Calculations on orthorhombic Cs2Te2S [Pnma] with HSEsol yield an E_form of -0.88 eV per atom.